Computed values

1. monoclinic FrRbK2BrCl3 in No. 6: MS1 formation energy referenced to the P2/m phases of FrRbK2Cl4 and FrRbK2Br4 1.826 meV atom⁻¹